Simulation summary

Crystal; Symmetry; Functional; Formation energy [eV/atom]
YLiO2; P63/mmc; DFT-PBEsol; -2.91
Ba2ZrO2Se2; I4/mmm; mBEEF; -2.75